* tetragonal Ir-Sn compound Ir5Sn7 (I4mm): r²SCAN Drude plasma energy 2.7 eV, r.m.s. band velocity at the Fermi level 0.40 ×10⁶ m/s, electronic density of states N(EF) for both spin directions 0.35 per eV per atom, λ 0.39, electron-phonon coupling parameter for transport 0.41, energy below which phonons contribute 50% of the transport coupling constant λtr 11 meV
* Sn3Ge (P-4m2): PBEsol+SOC plasma frequency along the a axis 1.5 eV, c-axis plasma frequency 1.4 eV
* cubic Li-Ag-Sn compound Li2AgSn (F-43m): r²SCAN Drude plasma energy 6.6 eV, r.m.s. band velocity at the Fermi level 1.06 ×10⁶ m/s, electronic density of states N(EF) for both spin directions 0.26 per eV per atom, λ 0.36, electron-phonon coupling parameter for transport 0.35, energy below which phonons contribute 50% of the transport coupling constant λtr 14 meV
* orthorhombic Sc4As3S (Cmmm): r²SCAN Drude plasma energy 3.9 eV, r.m.s. band velocity at the Fermi level 0.70 ×10⁶ m/s, electronic density of states N(EF) for both spin directions 0.24 per eV per atom, λ 0.19, electron-phonon coupling parameter for transport 0.24, energy below which phonons contribute 50% of the transport coupling constant λtr 28 meV
* tetragonal Sc-Mn-Al compound ScMn2Al5 (I4/mmm): PBEsol plasma frequency per spin channel 2.1 eV, Fermi-level DOS for each spin direction 0.16 per eV per atom, electron-phonon coupling strength for carriers of either spin 0.17, spin-resolved λtr (either spin channel) 0.18
* hexagonal Dy-Cd compound DyCd2 (P6/mmm): r²SCAN Drude plasma energy 5.4 eV, r.m.s. band velocity at the Fermi level 0.64 ×10⁶ m/s, electronic density of states N(EF) for both spin directions 0.66 per eV per atom, λ 0.66, electron-phonon coupling parameter for transport 0.77, energy below which phonons contribute 50% of the transport coupling constant λtr 6.2 meV
* tetragonal scandium cobalt aluminum silicide (Sc2CoAl4Si2) (I4/mmm): r²SCAN Drude plasma energy 3.0 eV, r.m.s. band velocity at the Fermi level 0.51 ×10⁶ m/s, ħω_ln 27 meV, ħω̄_2 30 meV, λ⟨ω²⟩ 150 meV², median phonon energy weighted by α²F(ω)/ω 27 meV
* tetragonal Sr-Rh-Sn compound SrRh2Sn2 (P4/nmm): r²SCAN Drude plasma energy 3.6 eV, r.m.s. band velocity at the Fermi level 0.49 ×10⁶ m/s, electronic density of states N(EF) for both spin directions 0.46 per eV per atom, λ 0.40, electron-phonon coupling parameter for transport 0.40, energy below which phonons contribute 50% of the transport coupling constant λtr 9.1 meV